First-principles data

crystal, space group, measured, theory, theoretical bandgap [eV]
cubic LiMg₆InO₈ (lithium magnesium indium oxide), Fm3̄m, -, r2SCANh, 5.4
CuCdGe3As5, Cc, -, HSE06, 0.2
Ta2WCN2, Amm2, -, r2SCAN, 0.0
wurtzite-derived BeSiN₂, -, -, r2SCAN, 5.8
cubic AcN (actinium nitride), Fm3̄m, -, r2SCANh, 0.6
rhombohedral LaZnPO, R3̄m, LaZnPO (P4/nmm): band gap 1.5 eV (approximate), HSE06, 2.0
hexagonal LiBeSb (lithium beryllium antimonide), P6₃mc, -, HSE06, 1.3
monoclinic HgCd₂ZnSb₄ (mercury cadmium zinc antimonide), Pc, -, HSE06, 0.3
CuAuGaAlTe4, I-4, -, HSE06, 1.3
orthorhombic Mg₂ZnV₂O₈ (magnesium zinc vanadium oxide), Cmce, -, HSE06, 4.9
monoclinic Ga₅As₅H₅IBr₄, Cm, -, HSE06, 1.9
tetragonal ordered PbTe₀.₂S₀.₈, I4/m, -, HSE06, 0.8